First-principles data

[rev-vdW-DF2] otherwise Cl-terminated Si(001)-2×1, band of the antisymmetric As-Cl stretch of Cl bonded to As (one mode per cell) at the reacting site after the step AsCl3(g) → AsCl2* + Cl* (at the two atoms of one dimer (bare Si and bare Si)), computational cell 2.4 nm² in area (remark: not checked against measurements; the product may have lower forms): IR intensity per cell with the field normal to the surface = 0.9 km/mol